Computed values

N vacancy with added 2 H near the interface of Si3N4 on Si(001), 0.1 Å deep in Si, measured from interface 1
functional: DFT-r2SCAN
remark: one site in one model; not checked against measurements
binding energy (positive if bound) relative to 2 separate atoms of interstitial H 4.3 Å into the amorphous Si3N4 (Fermi level at the VBM of Si): 1.14 eV
binding energy (positive if bound) relative to 2 separate atoms of interstitial H 4.3 Å into the amorphous Si3N4 (Fermi level at mid-gap of Si): 1.77 eV
binding energy (positive if bound) relative to 2 separate atoms of interstitial H 4.3 Å into the amorphous Si3N4 (Fermi level at the CBM of Si): 2.33 eV